crystal	symmetry	system	theory	remark	result
CaTi2Ir2	I4/mmm	neutral Ca vacancy, 25-atom cell	r2SCAN+SOC	-	electronic density of states near the Fermi level (within about 0.4 eV) 0.640 states/eV per atom
Co5Pt3Pd2	P4/mmm	-	HISS	-	electronic density of states near the Fermi level (within about 0.4 eV) 0.365 states/eV per atom; spin polarization ratio near the Fermi energy -46.15 %; highest spin magnetic moment among all atomic sites 2.493 μB
Zr3Pd4	R-3	Pd-site In (site 2 of 3), 1 out of 16	AM05	-	electronic density of states near the Fermi level (within about 0.4 eV) 0.858 states/eV per atom
Nb2AsP	Imm2	-	PBEsol	-	electronic density of states near the Fermi level (within about 0.4 eV) 0.262 states/eV per atom
Zr5Ge3N	P6_3/mcm	-	LDA	-	electronic density of states near the Fermi level (within about 0.4 eV) 0.477 states/eV per atom
Hf2TiNi4Si4	Immm	neutral Hf vacancy, 33 atoms per supercell	r²SCAN	-	electronic density of states near the Fermi level (within about 0.4 eV) 0.497 states/eV per atom
AuCu3	Pmmm	neutral Au vacancy, 32 atoms per supercell	r²SCAN	-	electronic density of states near the Fermi level (within about 0.4 eV) 0.288 states/eV per atom
Ba3SrMg8	P3m1	neutral Sr antisite on the Ba site (next to 1 Ba, 12 Mg and 3 Sr), 36 atoms per supercell	r²SCAN	-	electronic density of states near the Fermi level (within about 0.4 eV) 0.750 states/eV per atom
BaTiBi3	P6_3/mmc	-	BEEF-vdW	-	electronic density of states near the Fermi level (within about 0.4 eV) 0.654 states/eV per atom
USiS	P4/nmm	U-site Ta, 1 out of 8	PBEsol	-	electronic density of states near the Fermi level (within about 0.4 eV) 1.450 states/eV per atom; spin polarization ratio near the Fermi energy 50.17 %; net magnetic moment of the simulation cell (spin only) 12.18 μB; highest spin magnetic moment among all atomic sites 1.682 μB
Ta2WMo5	Fmmm	-	HSE06	-	electronic density of states near the Fermi level (within about 0.4 eV) 0.380 states/eV per atom
LaY2InO	P4/mmm	-	PBEsol	-	electronic density of states near the Fermi level (within about 0.4 eV) 0.648 states/eV per atom
Nb3Co	Pm-3n	Co-site Rh, 1 out of 8	mBEEF	-	electronic density of states near the Fermi level (within about 0.4 eV) 0.961 states/eV per atom
GeSi3C3Sn	P3m1	Si-site P (site 2 of 6), 16.7% P doping	WC	-	electronic density of states near the Fermi level (within about 0.4 eV) 0.154 states/eV per atom
Ag2RhBr6	P-31m	-	r2SCAN+D3(BJ)	-	electronic density of states near the Fermi level (within about 0.4 eV) 0.788 states/eV per atom
Ti5Se4	I4/m	Na substituting for Ti (7-fold site), 20% Na	r2SCAN+D3(BJ)-ATM	-	electronic density of states near the Fermi level (within about 0.4 eV) 0.755 states/eV per atom
Pd3Bi2S2	I213	Sb substituting for Bi, 1 in 8	PBEsol	-	electronic density of states near the Fermi level (within about 0.4 eV) 0.282 states/eV per atom
La3In5	Cmcm	-	HISS	-	electronic density of states near the Fermi level (within about 0.4 eV) 0.541 states/eV per atom
Pt3Cu2Al10	I4/mmm	Cu-site Zn, 1 out of 4	r²SCAN	-	electronic density of states near the Fermi level (within about 0.4 eV) 0.345 states/eV per atom
Fe5Co	P4/mmm	-	SCAN+rVV10	-	electronic density of states near the Fermi level (within about 0.4 eV) 0.624 states/eV per atom; spin polarization ratio near the Fermi energy -24.68 %; highest spin magnetic moment among all atomic sites 2.723 μB
HfNb2V3N6	P3m1	neutral Hf antisite on the vanadium site (site 2 of 3), 48 atoms per supercell	PBEsol	doubtful: the average over energy may be far from the value at the Fermi level itself, and can even change the other way	electronic density of states near the Fermi level (within about 0.4 eV) 0.370 states/eV per atom
Ba2Au3Cu	Fmmm	neutral Au vacancy (site 2 of 2), 36-atom cell	BEEF-vdW	-	electronic density of states near the Fermi level (within about 0.4 eV) 0.405 states/eV per atom
TiNbO4	Cm	neutral O vacancy (site 8 of 9), 36-atom cell	r²SCAN	-	electronic density of states near the Fermi level (within about 0.4 eV) 0.328 states/eV per atom
MgLaRh4	F-43m	neutral Mg vacancy, 24 atoms per supercell	HSEsol	-	electronic density of states near the Fermi level (within about 0.4 eV) 0.630 states/eV per atom